Calculated properties

compound, space group, case, method, remark, result, observed
Mg₂CdZn₂Te₅, "C2, No. 5", "temperature: 900, bands: hse06, carriers: holes, doping: 19", strained cells' stresses (r2SCAN+rVV10), -, longitudinal (P-wave) modulus fed into AMSET 67 GPa, -
permingeatite (Cu₃SbSe₄), -, -, r²SCAN, -, room-temperature resistivity 73.2 μΩ-cm, -
Sc₂GeAs (111) surface, "Cmcm, No. 63", -, r²SCAN, -, work function Φ 4.05 eV, -
Ti₃MoNi, "R3m, No. 160", -, "r2SCAN, for the best-conducting or the mean polarisation", above a zero of ε1 at 0.22 eV that is too damped to count, lowest plasmon energy for the most conductive or the average polarisation 15.46 eV, -
La₂ZnNiO₆, "P2₁/c, No. 14", -, "Meep, on r2SCAN+U with the gap of HSE06", -, 365 nm extinction ratio as a wire-grid polarizer 24.9 dB; transmission of the wire grid at 365 nm 65 %, -
YTh₃, "C2/m, No. 12", -, "the Boltzmann equation for a metal (on r2SCAN's electron-phonon coupling, with PBEsol's spin-orbit correction)", -, "electron λ_mfp(300 K) 2.8 nm; phonon contribution to the electrical resistivity at room temperature 46.84 μΩ-cm; r2SCAN square-wire resistivity ρ (w = 8 nm, T = 300 K, any SOC correction included) 51.9 μΩ-cm; Drude relaxation time at room temperature (r2SCAN, with any spin-orbit correction) 5.5 fs; ratio of worst-direction to best-direction resistivity in r2SCAN, after any SOC correction 1.33; phonon-limited resistivity at room temperature along the most conductive direction (r2SCAN, with any spin-orbit correction) 40.90 μΩ-cm", -
calcite-type LuBO₃, -, -, r2SCANh, -, calculated minimum vertical gap between the valence and conduction bands 7.13 eV; crystal density 6.91 g/cm^3; signed distance to the hull of all other phases (positive above) 17 meV per atom, LuBO3 (phase not stated): density 6.9 g/cm³
CsYZnTe₃, "Cmcm, No. 63", -, "AMSET without the carriers' screening of phonons (r2SCAN's bands fitted to HSE06's, with spin-orbit coupling)", -, "p-type carrier mobility at 900 K computed with AMSET 7 cm²/(V s); maximum p-type power factor at 900 K from AMSET 3.9 μW/(cm K²); Seebeck coefficient calculated with AMSET at 900 K and a hole concentration of 10¹⁹ cm⁻³ 387 uV/K; peak p-type ZT at 900 K with an assumed lattice thermal conductivity 0.30; AMSET hole mobility along the second-best axis at 900 K 5 cm²/(V s); 1/τ_POP (holes, pure crystal, 900 K) 414.8 per ps", -
TaMnGe, "P-62m, No. 189", -, r²SCAN, the magnetic order is undecided, total magnetic moment per atom 0.27 μB per atom, -
HoAsO4, I41/amd, -, HSE06, -, crystal density 6.51 g/cm^3; signed distance to the hull of all other phases (positive above) -296 meV per atom, -
WMo, Cmmm, -, "r2SCAN, for the best-conducting or the mean polarisation", above a zero of ε1 at 1.48 eV that is too damped to count, lowest plasmon energy for the most conductive or the average polarisation 10.78 eV, -
KNi₄P₂, "R-3m, No. 166", -, r²SCAN, -, total magnetic moment per atom 0.00 μB per atom, -
InGeSe3, P-31m, -, HSE06, -, calculated band gap 1.78 eV, -
Ni₂Zn₃Ge, "Fd-3m, No. 227", -, "r2SCAN, with independent particles", -, "k (film, λ = 248 nm) 2.63; refractive index n of the film at 248 nm 1.70", -
Ca₃Re₄Ge₄, "I-43m, No. 217", -, GGA-PBEsol, -, E_f -0.09 eV per atom, -
YPd₇As₂ (103) surface, "I4/mmm, No. 139", -, r²SCAN, -, work function Φ 4.31 eV, -